Formula  Space group  System  Method  Result
Y4Ca3S8  R-3m, no. 166  -  r2SCAN meta-GGA  formation enthalpy -2.39 eV per atom
SnAg7  Fm-3m, no. 225  (111)-oriented surface  the study of adsorption in HSE06+D4 (starting from r2SCAN+rVV10's structures)  HSE06-D4 adsorption energy of COOH -0.20 eV; HSE06+D4 adsorption energy difference (COOH minus HCOO) 0.83 eV; HSE06-D4 adsorption energy of HCOO -1.03 eV